{"formula": "InGa2As2Sb", "sg": "Cm", "case": "(010) surface, 6.3 Å film", "xc": "r²SCAN+D4", "electron affinity (EA) [eV]": 4.57}
{"formula": "Ge₂O₃", "case": "sheet", "xc": "GGA-PBEsol", "electron affinity (EA) [eV]": 2.25}
{"formula": "Cs2PoI6", "sg": "Fm-3m", "case": "(111) surface, 13.5 Å film", "xc": "GGA-PBEsol", "electron affinity (EA) [eV]": 4.22}
{"formula": "magnesium copper arsenide MgCuAs", "sg": "P6₃mc, hexagonal", "case": "(101̄0)-oriented surface, 7.1 Å slab", "xc": "r²SCAN+rVV10", "electron affinity (EA) [eV]": 4.27}